DFT results

According to r2SCAN meta-GGA, MnThF8 in Amm2 has a calculated energy band gap of 1.98 eV.